DFT results

Crystal  Space group  Case  Theory  Remark  Result
Zr3GeSi  C2/m  neutral Zr vacancy (next to 2 Ge and 2 Si), 30-atom cell  SOGGA11  -  DOS near E_F (about ±0.4 eV) 0.694 states/eV per atom
Hf2CN  R3m  neutral N vacancy, 28-atom cell, from the pure elements  vdW-DF3-opt1  doubtful: it includes the strain energy of another functional's geometry  E_f 4.6 eV
Sc4SbS2  P21/m  V_Sb^0 center, 28-site supercell, all Δμ = 0 relative to the elemental phases  HSE  doubtful: it includes the strain energy of another functional's geometry  E_f 3.6 eV
KNa2LaI6  R3  -  LDA  -  formation energy -1.7 eV per atom